Computed values

r2SCAN + SOC gives trigonal AcSiBO5 [P3121] a valence spin splitting of 2 meV, a valence spin splitting coefficient α of 0.05 eV Å and a conduction spin splitting of 0.00 meV.
r2SCAN + SOC gives WNBr3 [P-1] a valence spin splitting of 0.00 meV, a valence spin splitting coefficient α of 0.00 eV Å, a conduction spin splitting of 0.00 meV and a conduction spin splitting coefficient α of 0.00 eV Å.
r2SCAN + SOC gives rhombohedral TaHSeS [R3m] a valence spin splitting of 130 meV and a conduction spin splitting of 150 meV.
r2SCAN + SOC predicts that triclinic C14H14Br4O5 [P-1] has a valence spin splitting of 0.00 meV, a valence spin splitting coefficient α of 0.00 eV Å, a conduction spin splitting of 0.00 meV and a conduction spin splitting coefficient α of 0.00 eV Å.
r2SCAN + SOC predicts that rhombohedral GaC3NH12 [R3m] has a valence spin splitting of 0.00 meV, a valence spin splitting coefficient α of 0.06 eV Å and a conduction spin splitting of 0.00 meV.
r2SCAN + SOC predicts that monoclinic Cs2SrZn2Se4 [C2/m] has a valence spin splitting of 0.00 meV, a valence spin splitting coefficient α of 0.00 eV Å, a conduction spin splitting of 0.00 meV and a conduction spin splitting coefficient α of 0.00 eV Å.
r2SCAN + SOC predicts that orthorhombic Cs2NaYSb2 [Ibam] has a valence spin splitting of 0.00 meV, a valence spin splitting coefficient α of 0.00 eV Å, a conduction spin splitting of 0.00 meV and a conduction spin splitting coefficient α of 0.00 eV Å.
r2SCAN + SOC predicts that C16H12BrNO5S [P-1] has a valence spin splitting of 0.00 meV, a valence spin splitting coefficient α of 0.00 eV Å, a conduction spin splitting of 0.00 meV and a conduction spin splitting coefficient α of 0.00 eV Å.
r2SCAN + SOC predicts that monoclinic Mg2Ni3O8 [C2/m] has a valence spin splitting of 0.00 meV, a valence spin splitting coefficient α of 0.00 eV Å, a conduction spin splitting of 0.00 meV and a conduction spin splitting coefficient α of 0.00 eV Å.
r2SCAN + SOC gives orthorhombic BaYAuTe2Se [Cmcm] a valence spin splitting of 0.00 meV, a valence spin splitting coefficient α of 0.00 eV Å, a conduction spin splitting of 0.00 meV and a conduction spin splitting coefficient α of 0.00 eV Å.
r2SCAN + SOC gives rhombohedral CaHf(SO4)3 [R3c] a valence spin splitting of 0.00 meV and a conduction spin splitting of 0.00 meV.
r2SCAN + SOC predicts that monoclinic KGaCl3 [P21/c] has a valence spin splitting of 0.00 meV, a valence spin splitting coefficient α of 0.00 eV Å, a conduction spin splitting of 0.00 meV and a conduction spin splitting coefficient α of 0.00 eV Å.
r2SCAN + SOC gives orthorhombic KLiY2Se4 [Cmcm] a valence spin splitting of 0.00 meV, a valence spin splitting coefficient α of 0.00 eV Å, a conduction spin splitting of 0.00 meV and a conduction spin splitting coefficient α of 0.00 eV Å.
r2SCAN + SOC gives orthorhombic LaBS3 [Pna21] a valence spin splitting of 0.00 meV and a conduction spin splitting of 22 meV.
r2SCAN + SOC predicts that trigonal ZnGaAlF6 [P312] has a valence spin splitting of 1 meV and a conduction spin splitting of 0.00 meV.
r2SCAN + SOC gives monoclinic LaYO2(O2) [Cm] a valence spin splitting of 4 meV, a valence spin splitting coefficient α of 0.05 eV Å and a conduction spin splitting of 3 meV.
r2SCAN + SOC predicts that rhombohedral Cs3Rb2CuSb2 [R-3m] has a valence spin splitting of 0.00 meV, a valence spin splitting coefficient α of 0.00 eV Å, a conduction spin splitting of 0.00 meV and a conduction spin splitting coefficient α of 0.00 eV Å.
r2SCAN + SOC predicts that rhombohedral BaCaTe2 [R3m] has a valence spin splitting of 0.00 meV, a conduction spin splitting of 0.00 meV and a conduction spin splitting coefficient α of 0.11 eV Å.
r2SCAN + SOC predicts that BaNb2F12 [P1] has a valence spin splitting of 3 meV and a conduction spin splitting of 6 meV.
r2SCAN + SOC gives monoclinic GeSCl [Cm] a valence spin splitting of 11 meV and a conduction spin splitting of 0.00 meV.
r2SCAN + SOC predicts that rhombohedral Ge3As2Se6 [R-3m] has a valence spin splitting of 0.00 meV, a valence spin splitting coefficient α of 0.00 eV Å, a conduction spin splitting of 0.00 meV and a conduction spin splitting coefficient α of 0.00 eV Å.
r2SCAN + SOC gives monoclinic RbAuBr2Cl [C2/m] a valence spin splitting of 0.00 meV, a valence spin splitting coefficient α of 0.00 eV Å, a conduction spin splitting of 0.00 meV and a conduction spin splitting coefficient α of 0.00 eV Å.
r2SCAN + SOC gives monoclinic Rb2Na2CeSe4 [C2/m] a valence spin splitting of 0.00 meV, a valence spin splitting coefficient α of 0.00 eV Å, a conduction spin splitting of 0.00 meV and a conduction spin splitting coefficient α of 0.00 eV Å.
r2SCAN + SOC gives orthorhombic NaBr·H2O [Pmma] a valence spin splitting of 0.00 meV, a valence spin splitting coefficient α of 0.00 eV Å, a conduction spin splitting of 0.00 meV and a conduction spin splitting coefficient α of 0.00 eV Å.